Computed values

| formula | symmetry | theory | result |
|---|---|---|---|
| tetragonal CaTiO3 perovskite | - | DFT-PBE | frequency of the highest optical mode at Γ in the computed cell 800.9 cm^-1 |
| Sn3SSeTe | P3m1 | SevenNet-0 (machine-learned potential) | ΔEf -0.4 eV per atom |